When hexagonal As1 B1 Hf1 Ti1 [P6$_{3}$mc] is calculated with LDA+SOC, the mean density of states in a window of roughly ±0.2 eV centred on E$_{F}$ is 0.340 states/eV per atom.
We ran r2SCAN meta-GGA on monoclinic Cu1 Pd6 [C2/m] and found that its mean bond length between the Cu site and its 12 nearest neighbours is 2.717 Å.
When tetragonal Ir1 Ni6 Pt1 [P4/mmm] (at the lattice parameters of Rh$_{6}$IrPt) is calculated with DFT-LDA, the net magnetic moment μ is 0.70 μB/atom.
When tetragonal Ca1 Co3 Nb1 Ta1 [I4/mmm] is calculated with GGA-PBEsol, the net magnetic moment μ is 0.20 μB/atom.